Bi3InTa4O16 (space group P1) was studied in r2SCAN shifted to the HSE06 gap + spin-orbit coupling, where its refractive index extrapolated to infinite wavelength equals 2.29, its clamped-ion dielectric permittivity ε(∞) equals 5.26, its real refractive index (589 nm) equals 2.38, its static electronic birefringence equals 0.070, its birefringence value (Δn) at λ = 589 nm equals 0.078 and its Abbe number Vd equals 21.
Within r2SCAN shifted to the HSE06 gap, La₂Ti₃O₉ (space group P6₃/m) is found to have a refractive index extrapolated to infinite wavelength of 1.93, a clamped-ion dielectric permittivity ε(∞) of 3.74, a real refractive index (589 nm) of 1.97, a static electronic birefringence of 0.086, a birefringence value (Δn) at λ = 589 nm of 0.093 and an Abbe number Vd of 34.